Calculated properties

With ωB97X-D3(BJ), we obtain for gaseous Te(NH2)(NHtBu)⁺ (doublet, cation of: amido(tert-butylamido)tellurium) (remark: the ion is at best metastable) a shortest distance from the central tellurium atom to a ligand nitrogen atom of 1.939 Å, a max. central atom-ligand distance d(Te-N) of 1.960 Å and a nitrogen–tellurium–nitrogen angle of 92 °.